First-principles data

| formula | space group | system | method | IP [eV] |
|---|---|---|---|---|
| ZrF4 | Ccce | sheet, 2 layers | r2SCAN+D3(BJ) | 10.4 |
| yttrium platinum arsenide (Y2PtAs2) | - | (11-20)-cut slab, about 8 Å thick, orientation given in the ordered crystal's axes, with palladium in place of the outermost platinum | r2SCAN | 3.8 |
| Ag2GeS2Se | Cmc21 | (100) surface, film thickness 5.9 Å | PBEsol | 5.7 |
| O6RuTeTl | P312 | (11-20) surface, film thickness 7.9 Å | HISS | 6.9 |